Computed values

1. α-quartz SiO2(0001) with 9.7 geminal silanols per nm², etch step (*O)SiF3 + HCl(g) + H2O(g) → *OH + H2O(g) + SiClF3(g) (HCl breaking the last Si-O back bond, with H2O as the proton's relay; once the site has reacted with 1 HF), 1.44 nm² cell: HSE06-D3(BJ)//r2SCAN+rVV10 (remark: not checked against measurements; a proton is already shared or passed in the adsorbed state) energy of co-adsorption of both molecules prior to reaction (exothermic negative) -1.09 eV